According to GGA-PBEsol, triclinic Ag2GaBSe3S [P1, no. 1] (remark: doubtful) has an average high-frequency dielectric constant of 9.192 and an orientationally averaged refractive index in the long-wavelength limit of 3.032.

At the GGA-PBEsol level, cubic CaHg3F8 [Pm-3m, no. 221] shows an average high-frequency dielectric constant of 3.328, an orientationally averaged refractive index in the long-wavelength limit of 1.824 and a birefringence n_∥ − n_⊥ relative to the optic axis of 0.000.